W in Im-3m, Na diffusing by the vacancy mechanism, on the W sublattice, in a pair with one W vacancy by r²SCAN -> Q_B(Na, TS) from Bader charge analysis 0.72 e, local magnetic moment on Na in the transition state 0.0 Bohr magnetons, relaxation volume at the saddle point -2.7 Å³, nearest sodium-tungsten distance at the transition state 2.74 Å
interstitially incorporated Na in amorphous SrTiO₃, defect charge +1, ensemble average over cells by r²SCAN (remark: a learned potential made the glass) -> q_Bader(Na) at the migration saddle 0.86 e, net spin moment at the transition state of migration 0 Bohr magnetons, NN distance of Na (migration transition state, TS) 2.12 Å, E_strain(TS) of the amorphous host, migration 1.24 eV
interstitially incorporated Na in amorphous Y₂Si₂O₇, defect charge +1, ensemble average over cells by r²SCAN (remark: a learned potential made the glass) -> Bader net charge q_B of Na at the initial site of the migration path 0.90 e, net magnetic moment (spin) before the hop 0 Bohr magnetons, nearest-neighbour distance of Na in the initial state of migration 2.28 Å, E_strain of the glass (initial state of migration) 0.37 eV
one Na atom on free-standing monolayer 1T-HfS2 with one S vacancy in the upper face, where it lands from above by r2SCAN+rVV10 -> Bader partial charge of sodium 0.87 e, minimum Na–S separation 2.96 Å, minimum Na–Hf separation 3.48 Å
one Na atom on free-standing monolayer 1H-MoSe2 with O in place of one Se of the upper face, where it lands from below by r2SCAN+rVV10 -> Bader partial charge of sodium 0.90 e, minimum Na–Se separation 2.85 Å
one Na atom adsorbed on 6% biaxially tensile-strained free-standing pristine monolayer h-BN, at the relaxed adatom position by r2SCAN+rVV10 -> Bader partial charge of sodium 0.12 e, Na magnetic moment (Hirshfeld) 0.82 Bohr magnetons, total spin moment of the cell 1 Bohr magnetons, minimum Na–N separation 3.52 Å, minimum Na–B separation 3.80 Å
an extra Na atom in organosilicate glass (SiCOH) with one methyl group to three Si, charge 0, mean over cells' lowest sites by r²SCAN (remark: the glass is a bond-switching model) -> Bader partial charge of sodium 0.42 e, total spin moment of the cell 1 Bohr magnetons